DFT results

1. dissociative ionization of gaseous HNO₃ to NO₂⁺ + OH + 2e⁻ by electron impact, parent molecule: nitric acid: B2GP-PLYP-D3(BJ)//ωB97X-D3(BJ) (remark: this method's mean absolute error is over its lab check's limit) thermochemical threshold at 0 K 11.43 eV
2. pristine monoclinic HfO₂(1̄11), surface Hf atom (bonded to H and 6 O; 1.3 Å below the adsorbate-free surface's top heavy atom) beside reacted SiH3(NiPr2) (split into C6H16NSi (on O) and H (on Hf)), at a coverage of 0.76/nm²: PBEsol ΔSCF on r²SCAN+rVV10 geometries (remark: its lab check passed, but had no case like this; other products may be lower; less sure for a transition metal in a compound) Hf 4f7/2 binding energy shift relative to the substrate peak -0.25 eV
3. α-quartz SiO₂, Fe_Si center, charge -1, spin 5/2, about C2 symmetry, nucleus: Si with 4 O at 1.58 to 1.63 Å, 3.15 Å from the atom with the most spin, mean of 2 alike: r²SCAN on HSE06 geometries (remark: the isotropic part lacks core polarization) A_iso(²⁹Si) -6.69 MHz, ²⁹Si anisotropic HFCC A_aniso (A∥ = A_iso + 2A_aniso) -0.73 MHz
4. gas-phase dissociation W(C2Me2)(CO)4 → W(CO)4 + MeC≡CMe, C2Me2: 2-butyne: B2GP-PLYP-D3(BJ)//ωB97X-D3(BJ) (remark: not checked against measurements) dissociation energy at 0 K 2.52 eV
5. bare Ru(0001) versus hydroxylated monoclinic ZrO2(-111), with 4.5 bridging OH per nm², initial uptake of tricarbonyl(trimethylenemethane)ruthenium after the inhibitor trimethoxy(propyl)silane (100 Pa; a full layer wherever it stays), precursor at 10 Pa: transition-state theory on rev-vdW-DF2//r²SCAN+rVV10 (no better than guessing on published processes) (remark: this method missed its lab check on sticking probabilities; first steps on ideal surfaces, not a film's selectivity; this approach missed its lab check on selectivity; uptake on Ru(0001) may be too high; uptake on ZrO2 may be too low) decadic logarithm of the uptake rate ratio r(Ru(0001))/r(ZrO₂) at 150 °C 35.6, decadic logarithm of the uptake rate ratio r(Ru(0001))/r(ZrO₂) at 250 °C 28.6, decadic logarithm of the uptake rate ratio r(Ru(0001))/r(ZrO₂) at 350 °C 23.9
6. Ta(NH)Br₃(ads) → TaNBr₃(ads) + H(ads) on ε-TaN(101̄1) (N termination): RPBE//rev-vdW-DF2 (remark: this method puts whole depositions too far uphill) Δ_rE for separately adsorbed species -1.35 eV
7. TaHCl₂⁻ + Cl dissociation channel of electron attachment to an isolated TaHCl₃ molecule: r²SCAN-D4//ωB97X-D3(BJ) (remark: not checked against measurements; a ground state's spin is unsure) thermochemical threshold at 0 K 3.58 eV
8. amorphous In-Ga-Zn oxide (In:Ga:Zn = 2:1:1), In atom (bonded to 5 O; 2.84 Å from the defect) at interstitial H (charge +1; as a hydroxyl; nearest metals Zn at 2.4 Å, In at 2.6 Å, Zn at 2.6 Å, Ga at 2.7 Å and In at 2.8 Å): HSE06 on r²SCAN geometries (remark: such values missed their lab check, which had only other elements; a learned potential made the glass; includes a lasting rearrangement of the glass) ¹¹⁵In C_Q -108 MHz
9. amorphous InGaZnO₄ cooled from the melt at 270 K/ps, O atom (neighbours Zn at 1.92 Å (which has 4 O), Zn at 1.95 Å (4 O), Zn at 1.99 Å (4 O), Zn at 2.03 Å (4 O); 3.13 Å from the defect) at an O vacancy (charge +2; the missing O was bonded to 2 In and 2 Zn; nearest metals In at 2.2 Å, In at 2.4 Å, Zn at 2.7 Å, Zn at 2.9 Å and Zn at 3.1 Å), 1 eV line broadening, absolute energy scale set by the measured peak of ZnO: r²SCAN with half a core hole (remark: not checked against measurements; a learned potential made the glass) O K-edge absorption intensity at the top of peak 1 of 2 (as a cross section) 1.78 Mb, O K-edge absorption cross section at the 2nd of 2 peaks 0.55 Mb
10. amorphous MoO3 with 4.1 OH per nm² (a model of molybdenum's native oxide) versus amorphous Si3N4 with 4.3 NH2 and 4.3 NH per nm², initial uptake of bis(acetylacetonato)dioxomolybdenum with no inhibitor, precursor gas at 10 Pa: transition-state theory on rev-vdW-DF2//r²SCAN+rVV10 (no better than guessing on published processes) (remark: this method missed its lab check on sticking probabilities; first steps on ideal surfaces, not a film's selectivity; one patch of a glass that a learned potential made; the limits are for a further step that takes 1 s or no time; the slab has a lower form; this approach missed its lab check on selectivity; uptake on Si3N4 may be too low; uptake on oxidised Mo is rough) log₁₀ of uptake rate on oxidized Mo over Si₃N₄ (lower limit, 150 °C) -6.9, log₁₀ of uptake rate on oxidized Mo over Si₃N₄ (lower limit, 250 °C) -5.8, log₁₀ of uptake rate on oxidized Mo over Si₃N₄ (lower limit, 350 °C) -5.1, upper estimate of the log10 relative uptake rate, surface-oxidized Mo versus Si₃N₄, at 150 °C 3.0, upper estimate of the log10 relative uptake rate, surface-oxidized Mo versus Si₃N₄, at 250 °C -0.3, upper estimate of the log10 relative uptake rate, surface-oxidized Mo versus Si₃N₄, at 350 °C -0.4
11. wurtzite ZnO doped with 50% Mg on the cation sites, with the dopants aligned in continuous columns along the c axis, σ = 0, Zn₂₄Mg₂₄O₄₈ supercell, monodomain: HSE06 (remark: not checked against measurements) C11 208 GPa, C12 111 GPa, C13 98 GPa, C33 187 GPa, C44 50 GPa
12. diamond (C), Sc_C center, atoms exchanged with reservoirs of the pure elements: rev-vdW-DF2 with HSE06 band edges (remark: not converged with the cell's size; not checked against measurements) midgap formation energy 11.21 eV, most stable charge state with the Fermi level at midgap -1 e
13. the gas-phase reaction SiH2Cl2 → SiCl2 + H2: transition-state theory on PBE0-D3(BJ) with Lindemann falloff (remark: the same calculation in ωB97M-V missed its lab check on main-group rates) log₁₀ of the unimolecular rate constant k_uni (s⁻¹) at 300 °C in 100 Pa of N₂ -13.5
14. cubic BAs, Cr_B center: HSE06 (remark: less sure for a partly filled d or f shell; this method missed its lab check) (1+/0) charge transition level above the VBM 0.41 eV, donor ionization energy (1+/0) 1.42 eV, acceptor ionization energy (0/1−) 1.31 eV, (0/1−) charge transition level below the CBM 0.52 eV
15. Al₃Ti (I4/mmm, tetragonal), unsupported (112) film with a thickness of 0.69 nm, made, D022 structure, 3 atomic layers: PBEsol on rescaled r²SCAN geometries (remark: not checked against measurements) energy per atom relative to the bulk crystal at 0 K 0.488 eV/atom, excess energy normalized by the nominal surface area at 0 K 1.72 J m-2
16. Cl substituting for Al at the Σ5 (210)[001] symmetric tilt grain boundary in RuAl with the CsCl structure, X_Al substitutional at the GB, distance to GB plane 2.7 Å, one X atom per 1.19 nm²: r²SCAN (remark: not checked against measurements) segregation energy relative to a substitutional site in bulk RuAl (negative = favorable segregation) -0.64 eV
17. gas-phase reaction B(NEtMe)3 + NH3 → B(NH2)(NEtMe)2 + HNEtMe: r²SCAN-D4//PBE0-D3(BJ) (remark: not checked against measurements; the barrier from the reactants' complex may be much higher) ΔH‡ (298 K), one step, relative to separated reactants 109.9 kJ/mol
18. bare wurtzite ZnO(10-10), reaction ZnCl2* + pyridine(g) → ZnCl2(py)* (py = pyridine) at a top Zn atom (originally bonded to 3 O), 1.34 nm² cell: HSE06-D3(BJ)//r²SCAN+rVV10 (remark: not checked against measurements; a state may be metastable) ΔE_uptake of the ligand -1.32 eV
19. (0001) surface of β-Si₃N₄ covered by 6.0 NH₂ and 6.0 NH per nm², reaction N-SiCl3* + H → N-SiCl2* + HCl (ligand's removal by a hydrogen atom; following N-H* + SiCl4 → N-SiCl3* + HCl; the grafted Si is bonded to one NH of the surface), in-plane supercell area 1.50 nm²: HSE06-D3(BJ)//r²SCAN+rVV10 (remark: not checked against measurements; a lower path may exist) energy barrier measured from the adsorbed state 0.66 eV, apparent barrier referenced to separated reactants 0.63 eV, reverse barrier from the adsorbed products 0.52 eV, overall activation energy, largest rise from any state to a later one, with desorption included 0.66 eV
20. H₃PO₄ + SiH(OH)(SiH₃)₂ → H₂O + P(O)(OH)₂(OSiH(SiH₃)₂) in aqueous solution, in pure water, 1 M undissociated molecules, continuum solvation only: PBE0-D3(BJ)/SMD//B3LYP-D4 (remark: checked against only a few measurements) reaction free energy at 25 °C 2.5 kJ/mol
21. amorphous phase of In-Ga-Zn-O with 5:1:6 cation stoichiometry, Zn atom (neighbours O at 1.95, 1.99, 2.02 and 2.04 Å; nearest metal Ga at 3.11 Å), defect-free quenched configuration #4: HSE06 ΔSCF on r²SCAN geometries (remark: not checked against measurements; a learned potential made the glass) ΔE_B(Zn 2p) with respect to the pristine-film Zn average -0.28 eV
22. AlH₃* → AlH₂* + H* on Al/Ir-terminated IrAl(110): harmonic transition-state theory on r²SCAN+rVV10//rev-vdW-DF2 (remark: the same calculation in rev-vdW-DF2 missed its lab check on barriers) log10 of the reactive sticking coefficient at 300 °C 0.0
23. the gas-phase ion-pair formation e⁻ + Ga(allyl)2 → Ga(allyl)⁺ + allyl⁻ + e⁻: B2GP-PLYP-D3(BJ)//ωB97X-D3(BJ) (remark: not checked against measurements) thermochemical threshold at 0 K 7.43 eV
24. aqueous cleavage of the Si-H bond of Si(SiH3)3-H (a cluster model of silicon) by HF with acetic acid, direct mechanism with no adduct intermediate, 3 additional explicit waters, preformed etchant complex at 1 mol/L: LC-ωPBE-D3(BJ)/SMD//B3LYP-D4 (remark: this method missed its lab check) overall free-energy barrier ΔG‡ (25 °C, largest climb from the reactants or any earlier minimum) 91.9 kJ/mol, per-bond log10 TST rate (rate in s⁻¹) for 1 M preassociated etchant at T = 25 °C -3.3
25. ferroelectric LiTaO3 (R3c), Sn on Ta's site: DD-RSH-CAM (remark: this method missed its lab check on levels) photoluminescence linewidth at 300 K for recombination of a conduction-band electron with the defect in charge state 0 0.81 eV
26. monoclinic Hf₀.₅Zr₀.₅O₂ (P21/c) alloyed with Lu and Ta at 12.5% and 12.5% of the metal sites, respectively, 0 GPa, Hf₁₂Zr₁₂Lu₄Ta₄O₆₄ quasirandom supercell, single configuration: LDA (remark: not checked against measurements) one third of the trace of the optical dielectric tensor 5.20
27. gas-phase reaction Zr(N(CH3)2)4 + HOSiH2OSiH2OH → Zr(OSiH2OSiH2OH)(N(CH3)2)3 + HN(CH3)2, second reactant: a molecular model of a pair of neighbouring silanols; surface modeled: silica: r²SCAN-D4//ωB97X-D3(BJ) (remark: not checked against measurements; a species has a lower, rearranged form) enthalpy change of the reaction at 298 K -120.1 kJ/mol
28. gaseous ZnMe, name: methylzinc: CCSD(T)//ωB97X-D3(BJ) (remark: not checked against measurements) VIE 7.30 eV, AIE 7.24 eV, EA (vertical) 0.79 eV, electron affinity (adiabatic) 0.86 eV, first VDE of the corresponding monoanion 0.90 eV
29. perovskite-type CaTiO₃ in which hafnium replaces 4 of the titanium atoms in 8 formula units, stress-free P1 structure, one SQS configuration, axes of the pseudocubic cell with a ≤ b ≤ c: LDA (remark: not checked against measurements; the cell is polar, so this may be a frozen ferroelectric's response; includes local shifts around the defects) ionic polarisation using formal charges 6.7 μC/cm²
30. Br⁻ production by DEA to gas-phase GaF₂Br with GaF₂ as the neutral fragment: PBE0-D3(BJ)//ωB97X-D3(BJ) (remark: not checked against measurements) thermochemical threshold at 0 K 0.26 eV
31. gas-phase ion-pair process e⁻ + HfCl₂(OH)₂ → HfCl₂(OH)⁺ + OH⁻ + e⁻: ωB97M-V//ωB97X-D3(BJ) (remark: not checked against measurements) thermochemical threshold at 0 K 11.38 eV
32. [Co(C₂H₅O₇P₂)(H₂O)₄]⁻ in aqueous solution, octahedral, quartet, ligand bound by 2 phosphoryl O, protonated at alcohol O and phosphoryl O; ligand, in any protonation state: 1-hydroxyethane-1,1-diphosphonate: ωB97M-V/SMD//B3LYP-D4 with no outer waters lowest Wiberg bond order from Co to the ligand's phosphoryl O 0.18, highest Wiberg bond order from Co to the ligand's phosphoryl O 0.21, minimum Co–water Wiberg bond order 0.14, greatest Co–O_w Wiberg index among the water ligands 0.15